Calculated properties

the reaction CH3OH* → CH3O* + H* on Rh(111) precovered with 9.9 CO per nm², 1.01 nm² cell / harmonic transition-state theory on RPBE//rev-vdW-DF2 (remark: the barrier may be too high, as the path starts above the reactants' lowest state) / log10 kb (s⁻¹ per site, unit coverages) at 300 °C 6.0 / log10 of the unblocked reaction probability per gas-surface encounter at 300 °C (no blocking by the layer) -20.2
decomposition TiF* ⟶ Ti* + F* over Si/Ti-terminated Ti5Si3(0001) / harmonic transition-state theory on rev-vdW-DF2 (remark: this method missed its lab check on barriers; the program warned about an electronic state) / log10 kb (s⁻¹ per site, unit coverages) at 300 °C 4.1